DFT results

GGA-PBEsol gives PbTi2SnO6 (P4/mmm) an E_f of -2.34 eV per atom.
GGA-PBE predicts that orthorhombic FeCoB2 (iron cobalt boride) (Amm2) (-2% uniaxial strain parallel to [100]) has a D(E) averaged from about 0.2 eV below to about 0.2 eV above EF of 0.607 states/eV per atom, a mean carrier speed at the Fermi energy of 2.144 10⁵ m/s, a spin polarization near EF of -31.30 %, a largest local magnetic moment (spin contribution) of 1.047 μ_B, an energy relative to the unstrained structure of 2.627 meV/atom and a uniaxial stress (tension positive) of -5.676 GPa.
PBE+D3(BJ) gives triclinic As5P3O12 (P1) an electron effective mass m* of 1.13 mₑ.
vdW-DF-cx gives tetragonal CuGeO2 (P4/nmm) a D(E) averaged from about 0.2 eV below to about 0.2 eV above EF of 0.302 states/eV per atom.
PBE+U predicts that Y2LuMn3O9 (P63cm) has a lattice parameter along the a axis of 6.163 angstrom and a cell length c of 11.49 angstrom.
SevenNet-l3i5 (machine-learned potential) gives tetragonal HfVO4 (hafnium vanadium oxide) (I-4m2) (remark: without LO-TO splitting) an ω_max(Γ) of 610 1/cm.
r²SCAN+rVV10 predicts that trigonal ordered In0.25Ga0.75Te0.25Se0.75 (P3m1) has a B0 of 29 GPa.
GGA-PBEsol predicts that rhombohedral ordered In0.5Ga0.5AlO3 (R3) (remark: doubtful) has a harmonic mean of the directional hole effective masses of 1.884 mₑ.
WC gives AuCu3Sn4 (P2/m) a D(E) averaged from about 0.2 eV below to about 0.2 eV above EF of 0.319 states/eV per atom.
r²SCAN predicts that orthorhombic NbHf2CN2 (Imm2) has an average volume per atom of 11.5 A^3/atom.
PW91 gives tetragonal KAgMnS2 (potassium silver manganese sulfide) (I-4m2) (remark: not the ground state; doubtful: it includes the strain energy of another functional's geometry) an E_f of -0.74 eV per atom.
GGA-PBE predicts that tetragonal HgBi2O6 (mercury bismuth oxide) (P42/mnm) (remark: doubtful) has a D(E) averaged from about 0.4 eV below to about 0.4 eV above EF of 0.240 states/eV per atom.